DFT results

| crystal | space group | case | theory | remark | result |
|---|---|---|---|---|---|
| Mg$_{2}$MnSe$_{3}$ | Imm2, #44 | spins 120° spiral | PBEsol | - | mean nearest-neighbor separation 2.525 Å |
| W2CoPt2Si4 | P3m1 | - | RPA@r²SCAN | - | E$_{form}$ 0.10 eV atom⁻¹ |
| TiTaS2Te2 | P3m1 | - | r²SCAN+D3(BJ) | - | density of states within about 0.2 eV of the Fermi energy 0.560 states/eV per atom |
| iridium diselenide (IrSe$_{2}$) | R$\bar{3}$m, #166 | - | MN12-L | doubtful: the average over energy may be far from the value at the Fermi level itself, and can even change the other way | density of states within about 0.2 eV of the Fermi energy 0.909 states/eV per atom |
| CrAu$_{3}$ | Pm$\bar{3}$m, #221 | +2% biaxial strain in the (001) plane | PET-OMat-S (machine-learned potential) | - | strain energy 2.510 meV/atom; average of the two in-plane principal stresses (tension taken as positive) 1.142 GPa |
| Mo$_{3}$Co$_{3}$Al$_{2}$ | R32, #155 | - | EAM (force field) | - | elastic stiffness constant C$_{44}$ 58.88 GPa; Poisson's ratio (Hill) 0.339; polycrystalline longitudinal elastic wave velocity v$_{l}$ 5.326 km/s; transverse sound velocity v$_{t}$ of the polycrystalline aggregate 2.627 km/s; θ$_{D}$^el 357.6 K |
| SrScS$_{2}$ | P4/mmm, #123 | - | RPA@r²SCAN | - | total energy with respect to the R$\bar{3}$m-ordered phase 138.5 meV/atom |
| MnPt$_{2}$Co$_{3}$ | C2/m, #12 | - | PBEsol | doubtful: two programs disagree under PBEsol | density of states within about 0.2 eV of the Fermi energy 1.537 states/eV per atom; spin polarisation near the Fermi level -24.31 % |
| CsRbPdC$_{2}$ | P3m1, #156 | - | HSE06 | - | E$_{form}$ -0.04 eV atom⁻¹ |
| RuNi$_{3}$Al$_{4}$ | P4/mmm, #123 | - | SevenNet-0 (machine-learned potential) | - | Voigt–Reuss–Hill shear modulus 41.06 GPa; Hill-averaged Young's modulus 114.4 GPa; elastic stiffness constant C$_{11}$ 202.0 GPa; elastic stiffness constant C$_{12}$ 169.1 GPa; elastic stiffness constant C$_{13}$ 160.8 GPa; elastic stiffness constant C$_{33}$ 223.4 GPa |
| TaNb$_{3}$W$_{2}$Mo$_{6}$ | Immm, #71 | at 6 GPa | PBEsol | - | density of states within about 0.4 eV of the Fermi energy 0.497 states/eV per atom |
| WPd$_{7}$ | Fm$\bar{3}$m, #225 | - | EAM (force field) | - | lowest q = 0 optical phonon frequency ν$_{opt}$ (minus sign if imaginary) 61.20 cm⁻¹ |